{"formula": "gaseous SnF4(PH3)", "case": "name: tetrafluoro(phosphine)tin", "xc": "ωB97X-D3(BJ)", "maximum bond angle θ(F-Sn-P) [degrees]": 179}
{"formula": "amorphous-phase InGaZnO4", "case": "O atom (bonded to 2 In and 1 Ga; 3.28 Å from the defect) at an O vacancy holding two H (charge 0; as two H on metals; the missing O was bonded to 2 In, 1 Ga and 1 Zn; nearest metals In at 2.1 Å, Zn at 2.2 Å, Ga at 2.3 Å, In at 2.6 Å and Zn at 3.0 Å)", "xc": "HSE06 on r2SCAN geometries", "remark": "such values missed their lab check; a learned potential made the glass", "nuclear quadrupole coupling constant C_Q of ¹⁷O [MHz]": 5.45}
{"formula": "the gas-phase reaction cyclo[C(CH2CH3)CH2CH2CH2CH2CH] → cyclo[C(CH2CH3)CH2CH2CH2CHCH] + H", "xc": "CCSD(T)//PBE0-D3(BJ)", "remark": "not checked against measurements", "ΔH_298K of reaction [kJ mol⁻¹]": 349.1}
{"formula": "bare silicon (001) wafer surface, 2×1 reconstructed", "case": "reaction SiH2Cl2(g) → SiHCl2* + H* (dissociative adsorption; SiHCl2 goes to the Ge atom and H to the Si atom) at neighbouring atoms of two dimers in one row (bare Si and bare Ge), periodic surface cell, 2.36 nm²", "xc": "r2SCAN+rVV10", "remark": "the path was followed in a higher electronic state", "bond distance of the new Si-Ge bond in the product state [angstrom]": 2.36, "bond distance of the new H-Si bond in the product state [angstrom]": 1.49}
{"formula": "a free-standing (111) film of 5 cation layers cut from monoclinic (P21/c) HfO2", "case": "at +1.5% biaxial strain, bare", "xc": "r2SCAN+rVV10", "remark": "not checked against measurements; the k-mesh can miss a band edge", "mean IE of the two faces [eV]": 7.09, "mean of the top- and bottom-surface EAs [eV]": 2.57, "calculated bandgap energy (counting any surface states) [eV]": 4.52}
{"formula": "gaseous LaF2⁻", "case": "anion of: lanthanum difluoride", "xc": "ωB97M-V//ωB97X-D3(BJ)", "remark": "the ion may have a lower form", "2S+1 (ground state)": 1}
{"formula": "Q³ α-cristobalite SiO2(101) surface (4.9 SiOH nm⁻²)", "case": "band of the torsion of OH bonded to Si (2 modes per cell) at the reacting site before the step Hf-O-H* + SiCl4 → Hf-O-SiCl3* + HCl (earlier: HfCl4 binds at O-H and loses Cl as HCl, then H2O replaces the grafted group's Cl with OH, releasing HCl (three times)), supercell cross-section 1.6 nm²", "xc": "r2SCAN+rVV10", "remark": "such values missed their lab check in r2SCAN+rVV10", "intensity-weighted mean harmonic frequency [cm-1]": 829}
{"formula": "wurtzite GaN with Zn on 6.25% of the cation sites and Mo on 2.08% of the cation sites", "case": "stress-free, one quasi-random Ga44Zn3MoN48 cell", "xc": "DFT (r2SCAN)", "remark": "not checked against measurements", "static dielectric constant in the c-plane, strain-clamped": 10.36, "c-axis static dielectric constant, strain-clamped": 11.96}
{"formula": "second intermediate in the aqueous cleavage of the Si-Ge bond of Si(OSiH3)3-GeH3 (a cluster model of SiGe under its native oxide) by water", "case": "3 further explicit waters, in pure water, associative path; at this point: with the bond broken and a new group on the center", "xc": "ωB97M-V/SMD//B3LYP-D4", "charge of the central Si in Knizia's intrinsic atomic orbital scheme [e]": 1.95, "net atomic charge of the leaving Ge from IAO population analysis [e]": -0.31}
{"formula": "gaseous Co(C13H14) (C13H14 has SMILES c1c[cH-]c(CCCc2ccc[cH-]2)c1)", "case": "from the crystal with space group Pc, 2 formula units per primitive cell", "xc": "r2SCAN on an unrelaxed geometry taken from a crystal", "energy of the S = 3/2 state relative to the S = 1/2 state [kJ/mol]": 124, "energy of the S = 5/2 state relative to the S = 1/2 state [kJ/mol]": 556}
{"formula": "W", "sg": "Im-3m", "case": "free-standing 2.92 nm thick (110) film, 13 atomic layers", "xc": "DFT (r2SCAN)", "separation of atomic planes 1 and 2 from the top after relaxation [angstrom]": 2.163, "separation of atomic planes 2 and 3 from the top after relaxation [angstrom]": 2.254, "separation of atomic planes 3 and 4 from the top after relaxation [angstrom]": 2.241}
{"formula": "the gas-phase dissociative electron attachment e⁻ + In(tBu)2 → In(tBu)⁻ + tBu", "xc": "r2SCAN-D4//ωB97X-D3(BJ)", "remark": "not checked against measurements", "reaction threshold energy from thermochemistry at 0 K [eV]": 0.17}